LAK on r2SCAN geometries run on amorphous InGaZnO4 of low density (5.53 g/cm³), Ga atom (bonded to 4 O; 3.97 Å from the defect) at an O vacancy holding one H (charge -1; as H on metal; the missing O was bonded to 1 Ga and 2 Zn; nearest metals Zn at 1.2 Å, Zn at 1.8 Å, Ga at 1.9 Å, Zn at 3.3 Å and Ga at 3.8 Å) (remark: such values missed their lab check; a learned potential made the glass; it may ionize in a larger cell; metals trap two of the electrons, and in HSE06 such forms are almost never as stable as charge +1) finished: ⁷¹Ga quadrupolar coupling constant C_Q = -16.1 MHz
optB88-vdW on rev-vdW-DF2 geometries run on α-quartz SiO2(10-10) with 7.6 vicinal silanols per nm², ordered monolayer of the aminosilane C22H49NSi (O-H* + R-SiMe2(NMe2) → O-SiMe2R* + HNMe2, R = octadecyl), packing density 2.55 molecules/nm², 2 per supercell (remark: this kind of calculation missed its lab check; such changes were mostly too negative) finished: ΔΦ (vacuum level shift, no band bending) = -1.18 eV
rev-vdW-DF2 run on Al(CH3CH(CH2)CH3)2(hfac) adsorbed on Al/Cu-terminated η2-CuAl(001) (axes b < c < a), hfac: hexafluoroacetylacetonate (remark: this method missed its lab check) finished: adsorption energy E_ads (negative = bound) = -3.02 eV, formation energy E_f with respect to solid aluminum and gaseous CH4, H2O, HF and H2 = 10.02 eV
r2SCAN meta-GGA run on amorphous In-Zn mixed oxide with a molar In-to-Zn ratio of 5:1, O atom (bonded to 4 In; 3.60 Å from the defect) at an O vacancy (charge 0; the missing O was bonded to 3 In and 1 Zn; nearest metals In at 2.0 Å, In at 2.2 Å, In at 2.5 Å, Zn at 3.3 Å and In at 3.5 Å) (remark: such values missed their lab check; a learned potential made the glass; it may ionize in a larger cell) finished: ¹⁷O quadrupole coupling C_Q (eQV_zz/h) = 1.89 MHz, EFG tensor asymmetry = 0.71
HSE06 hybrid DFT run on O vacancy near the amorphous SiO2/β-Ga2O3(-201) interface, 3.8 Å into β-Ga2O3 from interface 2, site bonded to 3 Ga (remark: one site in one model; this method missed its lab check) finished: (+2/0) trap energy level above the β-Ga2O3 valence band (E_T − E_V) = 2.69 eV, transition level below conduction band of β-Ga2O3 (+2/0) = 1.51 eV, (+2/0) charge transition level above the VBM of amorphous SiO2 = 3.08 eV, CTL (+2/0) depth below the a-SiO2 CBM = 4.40 eV
r2SCAN with half a core hole run on a-InGaZnO (In:Ga:Zn = 2:3:1), O atom (neighbours Ga at 1.87 Å (which has 4 O), In at 2.15 Å (5 O), In at 2.18 Å (6 O); 2.6 Å from the defect) at an O vacancy (charge +2; the missing O was bonded to 1 In and 2 Ga; nearest metals Ga at 2.2 Å, In at 2.3 Å, Ga at 2.4 Å, Ga at 3.4 Å and Zn at 3.5 Å), spectral broadening 1 eV, measured ZnO peak used as the energy calibration standard (remark: such values missed their lab check; a learned potential made the glass) finished: rising-edge energy at 0.25 Mb in the O K-edge absorption spectrum = 531.53 eV, O K-edge XAS intensity-weighted average energy (IWAE, 528–548 eV) = 538.51 eV, X-ray absorption peak energy E_p (O K edge, 1st of 4 peaks) = 532.9 eV, position of the 2nd of 4 oxygen K-edge absorption peaks = 538.1 eV, O K-edge XAS peak energy E_peak (3rd of 4) = 539.8 eV, position of the 4th of 4 absorption peaks at the O K edge = 543.7 eV
transition-state theory with Eckart tunneling on PBE0-D3(BJ)//ωB97X-D3(BJ) run on gas-phase reaction Al(C2H5)2Cl + HCl → Al(C2H5)Cl2 + C2H6 (remark: the same calculation in ωB97M-V missed its lab check on rates) finished: log₁₀ of the second-order rate constant (cm³ molecule⁻¹ s⁻¹) in the infinite-pressure limit at 100 °C = -12.1, log₁₀ of the second-order rate constant (cm³ molecule⁻¹ s⁻¹) in the infinite-pressure limit at 200 °C = -12.3, log₁₀ of the second-order rate constant (cm³ molecule⁻¹ s⁻¹) in the infinite-pressure limit at 300 °C = -12.4, log₁₀ of the second-order rate constant (cm³ molecule⁻¹ s⁻¹) in the infinite-pressure limit at 400 °C = -12.5
r2SCAN+rVV10 on rescaled r2SCAN geometries run on cubic TiRu (Pm-3m), C at a vacancy trap on the Ti sublattice, C adjacent to 4 Ru and 1 Ti, including the cost of creating the vacancy, CH4 as C source with H2 as by-product, elemental reservoir for the removed Ti (remark: not checked against measurements) finished: energy of solution ΔE_sol (ZPE not included) = 6.23 eV, solution energy with zero-point vibrational energy (ZPVE) evaluated at the r2SCAN level = 5.64 eV
LAK on r2SCAN geometries run on amorphous Ga2O3, Ga atom (bonded to 5 O; 3.84 Å from the defect) at interstitial H (charge -1; as H on metal; nearest metals Ga at 1.5 Å, Ga at 2.6 Å, Ga at 2.6 Å, Ga at 2.7 Å and Ga at 3.4 Å) (remark: such values missed their lab check; a learned potential made the glass; usually not the lowest form at this charge) finished: ⁷¹Ga quadrupolar coupling constant C_Q = 23.4 MHz
HSE06 on r2SCAN geometries run on amorphous In-Zn mixed oxide with a molar In-to-Zn ratio of 1:2, Zn atom (bonded to 4 O at 1.93 to 2.02 Å), quenched structure 4, no defects (remark: such values missed their lab check; a learned potential made the glass) finished: C_Q(⁶⁷Zn) = 13.8 MHz
binary-encounter-Bethe (BEB) theory on G0W0 levels//ωB97X-D3(BJ) run on gaseous BMe2(StBu), name: (tert-butanethiolato)dimethylborane (remark: not checked against measurements) finished: electron kinetic energy at the ionisation cross-section peak (E_peak) = 70 eV
rev-vdW-DF2 run on SiH3 on Cl/Ru(0001) at an Cl precoverage of 5.9 atoms/nm², cell cross-section 1.02 nm^2 finished: total net Bader charge summed over the adsorbate atoms = 0.36 e, adsorption-induced work function change = 0.03 eV, highest-frequency harmonic mode of the adsorbate = 2164 cm^-1